cadmium diarsenide (CdAs$_{2}$) (space group Pna2$_{1}$, orthorhombic) was studied in r2SCAN, where its density equals 5.279 g/cm³, its mean distance to the nearest neighbour equals 2.484 Å, its lattice constant a equals 10.37 Å, its lattice constant b equals 5.704 Å, its lattice constant c equals 5.580 Å and its mean distance from the As site to its 2 nearest neighbours equals 2.429 Å. As measured, CdAs2 (I4122) has a density of 5.8 g/cm³ (directly measured).